Calculated properties

Q: What does r2SCAN-D4//ωB97X-D3(BJ) give for Br⁻ formation from gaseous AlBr2I by electron-induced ion-pair dissociation, leaving AlBrI⁺ (remark: not checked against measurements)?
A: The thermochemical onset at 0 K is 8.24 eV.